Simulation summary

We ran PBE+U on manganese molybdenum oxide (Mn6MoO12) (space group R-3) and found that its magnetic moment per atom is 1.26 μB per atom.
We ran PBE+U on vanadium chromium silver oxide (V4Cr3AgO12) (space group P1) and found that its magnetic moment per atom is 0.75 μB per atom.